First-principles data

r2SCAN with HSE06 band edges predicts that a F vacancy defect in CaCuSF [P4/nmm] has a PL band width W(300 K) for hole capture by the 0 state of 0.52 eV.
r2SCAN with HSE06 band edges predicts that a Rh-on-Ta antisite defect in Sr2RhTaO6 [I4/m] (remark: further charges may be stable) has a PL band width W(300 K) for hole capture by the -2 state of 0.36 eV.